Calculated properties

- Mg2Y3Sc [P4/mmm, no. 123]: DFT (r2SCAN) lowest zone-centre optic mode frequency (negative when imaginary) 73.91 1/cm
- Pt2B [P63/mmc, no. 194], [0001]–[11-20] shear strain: +1.12%: PET-OMat-S (machine-learned potential) (remark: without LO-TO splitting) highest optical phonon frequency at Γ 475 1/cm
- AsNO [Cc, no. 9]: PBEsol+D3(BJ) volume 14.3 Å³ per atom
- ZnBeSi2As4 [I-4, no. 82]: DFT (LDA) hole effective mass (harmonic mean over directions) 0.196 m_0